Computed values

Compound  Symmetry  Theory  Calculated band gap [eV]
Ru(HF2)F4  No. 2  DFT-HSE06  3.2
NiRhIr  No. 107  DFT-HSE06  0.0